Calculated properties

PBEsol+DMFT run on D022-ordered CrNi3 finished: highest long-lived on-site d-electron moment in the paramagnetic (PM) phase = 1.622 μ_B, maximum instantaneous local moment of a d shell = 2.587 μ_B, quasiparticle mass renormalisation = 2.595
PBEsol+DMFT run on Au5Ni4 (space group No. 12) finished: highest long-lived on-site d-electron moment in the paramagnetic (PM) phase = 0.432 μ_B, maximum instantaneous local moment of a d shell = 1.014 μ_B, quasiparticle mass renormalisation = 2.741
PBEsol+DMFT run on PdIr3Ge2 (space group No. 187) finished: highest long-lived on-site d-electron moment in the paramagnetic (PM) phase = 0.018 μ_B, maximum instantaneous local moment of a d shell = 0.788 μ_B, quasiparticle mass renormalisation = 1.003
PBEsol+DMFT run on CrCu3 (space group No. 59) (remark: not the ground state) finished: highest long-lived on-site d-electron moment in the paramagnetic (PM) phase = 3.938 μ_B, maximum instantaneous local moment of a d shell = 4.082 μ_B
PBEsol+DMFT run on Ni4Al (space group No. 87) finished: highest long-lived on-site d-electron moment in the paramagnetic (PM) phase = 0.153 μ_B, maximum instantaneous local moment of a d shell = 1.002 μ_B, quasiparticle mass renormalisation = 1.696
PBEsol+DMFT run on bilayer nickelate La-326, biaxially strained by +2.4% in the (001) plane, cell otherwise fixed finished: highest long-lived on-site d-electron moment in the paramagnetic (PM) phase = 1.465 μ_B, maximum instantaneous local moment of a d shell = 1.645 μ_B
PBEsol+DMFT run on TaMoO5 (space group No. 129) finished: highest long-lived on-site d-electron moment in the paramagnetic (PM) phase = 0.509 μ_B, maximum instantaneous local moment of a d shell = 1.612 μ_B, quasiparticle mass renormalisation = 1.483
PBEsol+DMFT run on Co2Cu4Al (space group C2/m), -3% biaxial strain in the (001) plane finished: highest long-lived on-site d-electron moment in the paramagnetic (PM) phase = 0.388 μ_B, maximum instantaneous local moment of a d shell = 1.441 μ_B, quasiparticle mass renormalisation = 1.536
PBEsol+DMFT run on Mn5Zn (space group No. 65) finished: highest long-lived on-site d-electron moment in the paramagnetic (PM) phase = 2.631 μ_B, maximum instantaneous local moment of a d shell = 3.040 μ_B
PBEsol+DMFT run on CuZnF5 (space group No. 12), same cell size and shape as CuHgF5 finished: highest long-lived on-site d-electron moment in the paramagnetic (PM) phase = 1.844 μ_B, maximum instantaneous local moment of a d shell = 1.882 μ_B
PBEsol+DMFT run on Mn3Pt7 (space group No. 12) finished: highest long-lived on-site d-electron moment in the paramagnetic (PM) phase = 3.930 μ_B, maximum instantaneous local moment of a d shell = 4.037 μ_B
PBEsol+DMFT run on Cu2Cr3VS8 (space group R-3m) finished: highest long-lived on-site d-electron moment in the paramagnetic (PM) phase = 3.035 μ_B, maximum instantaneous local moment of a d shell = 3.282 μ_B
PBEsol+DMFT run on pyrite-type palladium diselenide finished: highest long-lived on-site d-electron moment in the paramagnetic (PM) phase = 0.079 μ_B, maximum instantaneous local moment of a d shell = 0.894 μ_B, quasiparticle mass renormalisation = 1.090
PBEsol+DMFT run on WNi2Si3 (space group No. 26) finished: highest long-lived on-site d-electron moment in the paramagnetic (PM) phase = 0.033 μ_B, maximum instantaneous local moment of a d shell = 0.982 μ_B, quasiparticle mass renormalisation = 1.081
PBEsol+DMFT run on Rb2FeSe2 (space group Ibam) finished: highest long-lived on-site d-electron moment in the paramagnetic (PM) phase = 3.791 μ_B, maximum instantaneous local moment of a d shell = 3.822 μ_B
PBEsol+DMFT run on RuAgCo (space group P3m1) finished: highest long-lived on-site d-electron moment in the paramagnetic (PM) phase = 1.536 μ_B, maximum instantaneous local moment of a d shell = 1.832 μ_B, quasiparticle mass renormalisation = 3.250